Calculated properties

Crystal & System & Method & Remark & Result \\
\hline
initially adsorbate-free Mo(100) slab with F added at an areal density of 2.5 nm⁻² & recoil ejection of Mo from the surface, Mo launched straight out along the surface normal, E$_{recoil}$ = 7.291 eV, 9×Mo-Mo + 1×Mo-F bonds, 1.70 Å under the highest atom, A = 0.79 nm², T = 0 K, one run & r2SCAN molecular dynamics & - & gain in potential energy (at 15.09 fs) 1.51 eV; gain in potential energy (at 32.52 fs) 2.47 eV; gain in potential energy (at 51.47 fs) 3.71 eV; gain in potential energy (at 71.09 fs) 4.36 eV; gain in potential energy (at 100.51 fs) 5.18 eV; gain in potential energy (at 133.2 fs) 5.80 eV \\
F-modified Si(100) (8.5 F nm⁻² added to the bare p(2×2) buckled-dimer reconstruction) & one impact of a neutral 25 eV Ar atom, at normal incidence onto a 0 K slab, aimed 0.1 Å from the highest Si, flight line 0.78 Å from F (1.4 Å above the top) and 0.10 Å from Si (at the top), depth below the top host atom, heights above it negative & r2SCAN molecular dynamics & one trajectory, not a mean & gain in potential energy (at 1.2 fs) -0.01 eV; gain in potential energy (at 7.1 fs) 0.14 eV; gain in potential energy (at 13 fs) 1.72 eV; gain in potential energy (at 20.4 fs) 7.52 eV; gain in potential energy (at 30.6 fs) 4.64 eV; gain in potential energy (at 52.7 fs) 8.50 eV \\
free monolayer of h-BN & one impact of a neutral 25 eV F atom, incident along the normal, aimed at a point 0.1 Å from the highest B atom, on a line that passes 0.10 Å from B at the top and 1.38 Å from N at the top, slab at 0 K, depths below the host's highest atom, negative above it & r2SCAN molecular dynamics & one trajectory, not a mean & gain in potential energy (at 49.4 fs) 16.51 eV; gain in potential energy (at 73 fs) 15.78 eV; gain in potential energy (at 96.9 fs) 18.34 eV; gain in potential energy (at 138.8 fs) 17.93 eV; gain in potential energy (at 590.2 fs) 9.18 eV \\
initially adsorbate-free Al(111) slab with O added at an areal density of 1.2 nm⁻² & recoil ejection of Al from the surface, Al launched straight out along the surface normal, E$_{recoil}$ = 5.224 eV, 9×Al-Al + 1×Al-O bonds, 0.76 Å under the highest atom, A = 0.83 nm², T = 0 K, one run & r2SCAN molecular dynamics & - & gain in potential energy (at 75.3 fs) 3.75 eV; gain in potential energy (at 93.3 fs) 4.20 eV; gain in potential energy (at 120.3 fs) 4.42 eV; gain in potential energy (at 150.3 fs) 4.62 eV \\
Si0.5Ge0.5(100)-(2×1), with one Cl on each dimer atom & recoil ejection of SiCl from the surface, kick 25° from the outward normal at a random open azimuth to the group SiCl as a whole, which has 3 Si-Ge bonds to the surface and whose Si lies 2.03 Å below the highest atom, 1.22 nm² cell at 0 K, one trajectory after a recoil of 7.851 eV & r2SCAN molecular dynamics & - & gain in potential energy (at 135.42 fs) 5.47 eV; gain in potential energy (at 165.8 fs) 5.55 eV; gain in potential energy (at 200.35 fs) 5.68 eV; gain in potential energy (at 235.75 fs) 5.52 eV \\
O/W(110) (2×1), θ = 0.5 ML, threefold-hollow adsorption & recoil ejection of O from the surface, 25° off-normal (outward) kick at a random open azimuth to the topmost O with 3 O-W bonds to the surface, 8.207 eV, one trajectory, 1.13 nm² cell, 0 K & r2SCAN molecular dynamics & - & gain in potential energy (at 6.62 fs) 2.14 eV; gain in potential energy (at 13.71 fs) 4.81 eV; gain in potential energy (at 25.24 fs) 6.30 eV; gain in potential energy (at 40.36 fs) 6.95 eV; gain in potential energy (at 61.8 fs) 7.23 eV; gain in potential energy (at 88.57 fs) 7.35 eV \\
WSe$_2$ monolayer & one impact of a neutral 35 eV Ar atom, perpendicular incidence, nominal impact point 0.1 Å from the midpoint of the top layer's widest interatomic gap, incidence axis 1.81 and 1.94 Å from Se atoms in that layer, T$_s$ = 0 K, depth zero at the host's topmost atom and increasing into the bulk & r2SCAN molecular dynamics & one trajectory, not a mean & gain in potential energy (at 306 fs) 12.65 eV; gain in potential energy (at 348 fs) 13.83 eV \\
amorphous SiO$_2$ with Si-CH$_3$ at a density of 4.1 nm⁻² & one impact of a neutral 15 eV Ar atom, θ = 0°, aim point 0.1 Å from the topmost Si atom, impact parameters 1.28 Å to H at 1.7 Å above the top and 1.40 Å to C at 0.8 Å above the top, T = 0 K, depth positive below the host's topmost atom and negative above & r2SCAN molecular dynamics & the total energy wasn't well conserved; one trajectory, not a mean; a learned potential made the glass & gain in potential energy (at 46.3 fs) 8.31 eV; gain in potential energy (at 68.8 fs) 6.87 eV; gain in potential energy (at 86.8 fs) 5.19 eV; gain in potential energy (at 104.5 fs) 6.23 eV; gain in potential energy (at 139 fs) 6.41 eV; gain in potential energy (at 155.5 fs) 6.88 eV \\